First-principles data

| formula | system | functional | remark | result |
|---|---|---|---|---|
| a-InGaZnO4 | O atom (bonded to 2 In, 1 Ga and 1 Zn; 3.29 Å from the defect) at interstitial H (charge -1; as H on metal; nearest metals In at 1.8 Å, In at 1.9 Å, Ga at 3.1 Å, Ga at 3.2 Å and Zn at 3.4 Å) | HSE06 on r²SCAN geometries | such values missed their lab check; a learned potential made the glass; usually not the lowest form at this charge; includes a lasting rearrangement of the glass | quadrupole coupling C_Q of ¹⁷O 2.09 MHz |
| a-SiO2 with 4.1 OH/nm² | reaction O-H* + O-SiPh(OMe)2* → (O)2SiPh(OMe)* + MeOH (later ligand exchange; following O-H* + SiPh(OMe)3 → O-SiPh(OMe)2* + MeOH; the grafted Si is bonded to one O of the surface), A = 1.45 nm² per surface cell | r²SCAN+rVV10 | not checked against measurements; may be largely strain; one patch of a glass that a learned potential made | reaction energy (to the separated products) 1.44 eV; reaction energy (to the adsorbed products, before desorption) 0.98 eV; desorption energy of the gaseous product 0.45 eV |